According to r²SCAN, tetragonal NaLiIn2Te4 (No. 97) (remark: doubtful: it includes the strain energy of another functional's geometry) has an energy of mixing from NaInTe2 and LiInTe2 in the I4/mcm structure of 1.317 meV/atom.